Within rev-vdW-DF2, the band of the antisymmetric C-H stretch of CH3 bonded to N (the higher in wavenumber of 2 such; 3 modes per cell) at the reacting site before the step O-Hf(C5H5)(NMe2)2* → O-HfH(C5H5)(NMe2)* + MeN=CH2 (earlier: HfCp(NMe2)3 binds at O-H and loses NMe2 as HNMe2) on hydroxylated α-cristobalite SiO2(101) (single silanols, 4.9 OH/nm²) (1.6 nm² cell) (remark: such values missed their lab check in r2SCAN+rVV10) is found to have a harmonic freq. (intensity-weighted avg.) of 3018 cm-1. Within rev-vdW-DF2, the band of the antisymmetric deformation of CH3 bonded to Si (2 modes per cell) at the reacting site after the step SiH3CH3(g) → SiH2CH3* + H* (at neighbouring atoms of two dimers in one row (bare Ge and bare Ge)) on silicon (001) (clean, 2x1 reconstruction) (2.4 nm² cell) (remark: the product may have lower forms) is found to have a harmonic freq. (intensity-weighted avg.) of 1395 cm-1.